Calculated properties

According to G0W0@r2SCAN, rhombohedral NaSH in R3m has a computed excess of the least direct gap over the band gap by G0W0, before the exciton of 0.00 eV.
At the DFT (r2SCAN) level, triclinic Ca2Ti5O12 in P-1 shows a net magnetic moment of 0.00 μB/atom.
At the DFT (r2SCAN) level, tetragonal Mn3FeAs2 in P-4m2 shows a formation energy of -0.35 eV/atom.
According to DFT (PBE), monoclinic Ca2Be2SiN4 in P21 (non-spin-polarized) has a volume of 11.1 Å³/atom.